H1 Rb1 S1 (Cmc2₁, #36), P = 3 GPa by DFT-HSE06 (remark: doubtful: it includes the strain energy of another functional's geometry) => ΔH relative to Cmcm 5.790 meV/atom